First-principles data

Task: estimate the r²SCAN+rVV10 result for the reaction O-SbBr2* + H2O → O-SbBr(OH)* + HBr (co-reactant's ligand exchange; following O-H* + SbBr3 → O-SbBr2* + HBr; the grafted Sb is bonded to one O of the surface) on α-cristobalite SiO2(101) with 4.9 single silanols per nm² (1.63 nm² cell).
Answer: transition-state interatomic distance of the Sb–O bond made in the reaction 1.96 Å, transition-state interatomic distance of the H–O bond made in the reaction 1.00 Å, transition-state interatomic distance of the H–Br bond made in the reaction 1.51 Å, R(O-H) in the transition-state geometry, shorter of the two bonds broken 1.51 Å, TS bond length of the longer of the two O–H bonds that are cleaved 1.67 Å and TS bond length of the Sb–Br bond that is cleaved 3.20 Å